harmonic transition-state theory on RPBE//rev-vdW-DF2 gives the decomposition of surface-bound CH2 to surface-bound CH and hydrogen adatom on Ru(10-15) a log10(k_f/s⁻¹) at 200 °C of 10.5, a log10(k_f/s⁻¹) at 300 °C of 11.0, a log10(k_f/s⁻¹) at 400 °C of 11.3 and a lg(k_rev/s⁻¹) at 300 °C, site-normalised, unit coverages of 5.9. harmonic transition-state theory on rev-vdW-DF2 gives the decomposition of surface-bound CH3NH to surface-bound CH3N and hydrogen adatom on Mo(110) (remark: this method missed its lab check on barriers) a log10(k_f/s⁻¹) at 200 °C of 10.8, a log10(k_f/s⁻¹) at 300 °C of 11.3, a log10(k_f/s⁻¹) at 400 °C of 11.6 and a lg(k_rev/s⁻¹) at 300 °C, site-normalised, unit coverages of 0.8. harmonic transition-state theory on RPBE//rev-vdW-DF2 gives formation of cyclo[CCCHCHCHCH]* and H* from cyclo[CCHCHCHCHCH]* on the Rh(211) facet a log10(k_f/s⁻¹) at 200 °C of 6.0, a log10(k_f/s⁻¹) at 300 °C of 7.3, a log10(k_f/s⁻¹) at 400 °C of 8.1 and a lg(k_rev/s⁻¹) at 300 °C, site-normalised, unit coverages of 6.4.